Calculations on the scandium titanium nickel silicide ScTiNiSi2 (space group C2/m, No. 12) with DFT-r2SCAN yield an Im ε_inter at ħω = 3 eV of 13 and an Im ε_inter at ħω = 5 eV of 10.
Calculations on the scandium tantalum boride ScTa2B6 (space group P6/mmm, No. 191) with DFT-r2SCAN yield an Im ε_inter at ħω = 0.5 eV of 47, an Im ε_inter at ħω = 0.75 eV of 32, an Im ε_inter at ħω = 1 eV of 23, an Im ε_inter at ħω = 1.25 eV of 19, an Im ε_inter at ħω = 1.5 eV of 19 and an Im ε_inter at ħω = 2 eV of 16.